Simulation summary

formula  space group  system  expt.  method  remark  result
Ag2 Ga1 Y8  -  slab model of the (100) surface, approximately 8 Å thick, indexed in the ordered unit cell, with Cu on the outermost Ag sites  -  DFT (r2SCAN)  -  work function Φ 3.09 eV
Hg2 Se1 Te1  P-4m2  point defect Cl_Te, 25% Cl-doped  -  hybrid DFT (HSE06)  -  calculated HOMO-LUMO energy gap ΔE_HL 0.000 eV
tetragonal AgGaS2  -  point defect Lu_Ag, 1 out of 10  -  SevenNet-l3i5 (machine-learned potential)  -  energy of substitution -2.73 eV
Y4Ni3Ga  Pmm2  -  -  hybrid DFT (HSE06)  doubtful: it includes the strain energy of another functional's geometry  E_form -0.47 eV atom⁻¹
N5 Nb3 Ti2  C2/m  (001) surface, film thickness 14.5 Å  -  CHGNet 0.3.0 (machine-learned potential)  -  surface energy 0.77 J m⁻²
La1 Pt2 Si1 Zn1  P4/nmm  point defect Al_Zn, 12.5% Al-doped  -  hybrid DFT (HSE06)  -  D(E) averaged from about 0.4 eV below to about 0.4 eV above E_F 0.552 states/eV per atom
FeAlO4  I41md  neutral Fe-on-Al antisite, 36-atom cell  -  r²SCAN+rVV10  not the ground state; doubtful: the moment doesn't fit the electron count, so bands are partly filled on this k-mesh  total magnetic moment per cell 20.56 Bohr magnetons; max. atomic spin moment m_s 2.595 Bohr magnetons
Mo4SSe6Te  P3m1  neutral Se interstitial, 48-atom cell, from the pure elements  -  DFT (LDA)  doubtful: it includes the strain energy of another functional's geometry  defect formation energy 1.55 eV
As3 In4 P1  R-3m  (11-20) surface, film thickness 7.9 Å  -  DFT (PBEsol)  -  work function Φ 4.75 eV
Cd1 Cu1 P4 Si2  I-4  -  -  DFT (LDA)  -  E_form -0.14 eV atom⁻¹
Zr5MnSb3  P63/mcm  W substituting for Zr (8-fold site), 1 in 20  -  DFT (PBEsol)  doubtful: the cells may be in different spin or electronic states, so their differences needn't come from the stated change  spin polarization P close to the Fermi level -2.31 %; total magnetic moment per cell 4.972 Bohr magnetons; max. atomic spin moment m_s 2.534 Bohr magnetons
Au1 Mo1 V2  P4/mmm  (110) surface, film thickness 6.6 Å  -  HISS  -  work function Φ 4.67 eV
KNaPb2Br6  R3  neutral Br-on-Pb antisite (site 2 of 2), 30-atom cell, from the pure elements  -  DFT (r2SCAN)  -  defect formation energy 4.13 eV
Cd1 Gd3 Pd3 Sn2  Amm2  -  -  PET-OMat-S (machine-learned potential)  -  speed of sound (shear waves, polycrystal) 1.737 km/s; θ_D from the mean sound velocity 205.5 K
NaCl-type InAs  -  -  -  MS-B86bl  -  D(E) averaged from about 0.4 eV below to about 0.4 eV above E_F 0.518 states/eV per atom
B2 N1 P1  P-4m2  point defect B_P^{×}, relative to the pure elements, supercell of 64 atoms  -  r²SCAN-L  doubtful: it includes the strain energy of another functional's geometry  defect formation energy 0.87 eV
Ca5Mg4Y  P4/mmm  (101) surface, 3.8 Å film  -  HSE12s  -  calculated energy band gap 0.00 eV
BaScAgS2Se  Cmcm  Co substituting for Ag, 1 in 6  -  AM05  -  total magnetic moment per cell 2 Bohr magnetons; max. atomic spin moment m_s 1.708 Bohr magnetons
N1 Pt1 V3  C2/m  -  -  PET-OMat-S (machine-learned potential)  -  VRH shear modulus G 98.40 GPa; isotropic Young's modulus in the Voigt–Reuss–Hill (VRH) scheme 257.8 GPa; polycrystalline Poisson's ratio ν (Hill average) 0.310; polycrystalline longitudinal elastic wave velocity v_l 6.000 km/s; speed of sound (shear waves, polycrystal) 3.150 km/s; θ_D from the mean sound velocity 456.6 K
Sr2AuZn4Ge3  C222  La substituting for Sr, 1 in 6  -  DFT (r2SCAN)  -  unit-cell parameter a 6.116 Å; cell length b 6.093 Å; c 10.79 Å; average nearest-neighbor distance at the 16-coordinate dopant site 3.364 Å; atomic volume change ΔΩ/Ω_0 -0.261 %
Mo10 Nb1 Ta1 W4  P4/mmm  -  -  PET-OMAD-S (machine-learned potential)  -  bulk modulus 258 GPa
Ag1 Al1 Ga2 La1  I-4m2  (100) surface, film thickness 8.5 Å  -  DFT (r2SCAN)  -  work function Φ 3.78 eV
C1 Co2 Fe1 Sc1  P4/mmm  -  -  DFT (LDA)  -  D(E) averaged from about 0.4 eV below to about 0.4 eV above E_F 0.799 states/eV per atom; spin polarization P close to the Fermi level -22.84 %; max. atomic spin moment m_s 0.391 Bohr magnetons
Hf6C3N2O  C2/m  (100) surface, 13.7 Å film  -  DFT (PBEsol)  -  calculated energy band gap 0.00 eV
tetragonal zircon BiVO4  I41/amd  Re substituting for Bi, 1 in 6  -  mBEEF  -  calculated largest E_g near the Fermi energy 1.211 eV; calculated HOMO-LUMO energy gap ΔE_HL 0.151 eV
24R-SiC  -  point defect Cl_C (site 3 of 8), 3.12% Cl-doped  undoped SiC (24R, R3m): band gap 2.73 eV (indirect, exciton energy gap, free-exciton binding energy not added, low temperature, optical absorption and luminescence)  HSEsol  doubtful  calculated largest E_g near the Fermi energy 1.372 eV; total magnetic moment per cell 0.000 Bohr magnetons; max. atomic spin moment m_s 0.000 Bohr magnetons
As3 In8 P1 Sb4  Pm  point defect V_As^{×} (site 3 of 3), supercell size: 32 atoms  -  hybrid DFT (HSE06)  -  calculated HOMO-LUMO energy gap ΔE_HL 0.000 eV
H4 Pd1 Rb2  I4/mmm  -  -  AM05  -  CBM effective mass 0.83 m_0
Al3 Ga1 Mg2 O8  R-3m  -  -  DFT (PBEsol)  -  mean high-frequency relative permittivity 3.235; long-wavelength index of refraction (isotropic average) 1.799; double refraction (n_e − n_o) 0.035
Ag1 Cu7  P4/mmm  (110) surface, film thickness 3.7 Å  -  DFT (r2SCAN)  -  work function Φ 4.64 eV
Hf2 Mo1 Pt1 Si2  Pmc21  -  -  DFT (PBEsol)  -  θ_D from the mean sound velocity 317.3 K
Br6 Hg2 Na1 Rb1  R-3  (11-20) surface, film thickness 14.2 Å  -  DFT (PBEsol)  doubtful: the cells may differ in a second way, such as a distortion that only some of them made, so their differences needn't come from the stated change  electron affinity χ 4.40 eV